DFT results

With PBEsol, we obtain for Ni substituting for Si (Ni_Si) in 4H-carborundum (4H polytype, hexagonal silicon site, q = -1, 3 unpaired spins) (remark: its small supercell probably lowers the symmetry; from a small supercell, whose images affect the defect strongly) an interatomic separation r(Ni-C) for the 3 C atoms closest to Ni of 1.96 angstrom, a Ni–C bond-stretching force constant (3 nearest C neighbours) of 6.7 eV/Å², an interatomic distance r(Ni–C) to the 4th closest C atom of 1.97 angstrom and a Ni–C stretching force constant for the 4th nearest C atom of 6.4 eV/Å².